CsTlIn2ICl3 (Pm) was studied in HISS, where its calculated Eg equals 3.27 eV.
C12H4I4O2S4 (P-1) (at 1.5 GPa) was studied in PBEsol+D3, where its calculated Eg equals 0.00 eV.
Within DFT-LDA, C16H6S6 (C2/c) (at 1.5 GPa) is found to have a calculated Eg of 1.28 eV.
Within r²SCAN, PbHg2STe2 (Imm2) is found to have a calculated Eg of 0.70 eV.
Within HSE, Cd4ScAlO7 (P63/mmc) (on the lattice of Zn4ScAlO7) is found to have a calculated Eg of 2.26 eV.
ditantalum pentoxide (Pmmn) (+0.5% uniaxial strain along [100]) was studied in HSE, where its calculated Eg equals 3.55 eV. Experiment gives unstrained Ta2O5 (phase not stated) a band gap of 4.0 eV (approximate).
VMo3 (Fm-3m) was studied in HISS, where its calculated Eg equals 0.00 eV.
Within r²SCAN, copper aluminum selenide (Cm) (on the lattice of CuAlS2) (remark: doubtful: the gap is so narrow that the bands may be crossed or inverted) is found to have a calculated Eg of 0.08 eV. In experiments on unstrained CuAlSe2 (chalcopyrite, I-42d), the band gap is 2.71 eV.
Within GGA-PBEsol, CaAuIn (Pnma) (at 2 GPa) is found to have a calculated Eg of 0.00 eV.
Within r²SCAN, Ag2CrSe2F (Pmmn) (spins ferromagnetic) is found to have a calculated Eg of 0.00 eV.
Within HSE, Ni3AgCu2In2 (R3m) is found to have a calculated Eg of 0.00 eV.
Within HSE, CaZr4N5 (I4/m) is found to have a calculated Eg of 0.00 eV.
BaZn3Si (P4/nmm) was studied in HSE, where its calculated Eg equals 0.00 eV.
Within PBEsol+DMFT, V2TiSi2C5 (P3m1) (-0.5% biaxial strain in the (0001) plane) is found to have a calculated Eg of 0.00 eV.
GeH3Br (Cmc2_1) was studied in HSEsol, where its calculated Eg equals 5.24 eV.
Ti4Rh4Bi3As (P-43m) was studied in HSE, where its calculated Eg equals 1.35 eV.
Within WC, CaRh3Ga2 (P6/mmm) is found to have a calculated Eg of 0.00 eV.
Within MS-PBEl, Mg4ZnSeTe4 (Cm) is found to have a calculated Eg of 2.58 eV.
Within HSE, MgTi4Ag2Zn (R-3m) is found to have a calculated Eg of 0.00 eV.
GeBiSe3 (R-3) (on the lattice of SiBiSe3) was studied in optPBE-vdW, where its calculated Eg equals 0.40 eV.
Within r²SCAN, Mn3Fe3PdNi (Cmcm) is found to have a calculated Eg of 0.00 eV.
HfPd3Te2Se6 (P1) was studied in WC, where its calculated Eg equals 0.00 eV.
Within TPSSh, wurtzite GaAs (P63mc) is found to have a calculated Eg of 1.18 eV. In the lab, GaAs (sphalerite, F-43m) shows a band gap of 1.42 eV (298 K).
Within BEEF-vdW, α′-CoFe is found to have a calculated Eg of 0.00 eV. Measurements on CoFe (phase not stated) find a band gap of 0 eV (metallic, no gap).